crystal & symmetry & case & functional & result \\
\hline
tetragonal CdAs$_2$ (cadmium diarsenide) & I4$_1$22, #98 & +3% biaxial (001) strain at constant perpendicular cell length & DFT (PBEsol) & ⟨d$_{NN}$⟩ 2.553 angstrom; shortest center-to-vertex distance in the Cd coordination polyhedron 2.740 angstrom; longest Cd–X distance (X = first-shell neighbor) 2.740 angstrom \\
trigonal HfZr$_5$CN$_5$ & P3m1, #156 & +3% [1$\bar{1}$00] uniaxial strain, lateral dimensions fixed & DFT (PBEsol) & ⟨d$_{NN}$⟩ 2.287 angstrom; shortest center-to-vertex distance in the Hf coordination polyhedron 2.275 angstrom; longest Hf–X distance (X = first-shell neighbor) 2.348 angstrom \\